Crystal  System  Theory  Remark  Isotropic ²⁹Si hyperfine coupling a [MHz]  Axial ²⁹Si hyperfine coupling b (A∥ = a + 2b) [MHz]
Si  Re interstitial defect (Re_i), charge -1, spin 1, about Td symmetry, nucleus: Si with 4 Si at 2.35 to 2.36 Å, 4.49 Å from the atom with the most spin, mean of 12 alike  r²SCAN on HSE06 geometries  sensitive to the k-mesh; the isotropic part lacks core polarization  -12.1  -0.23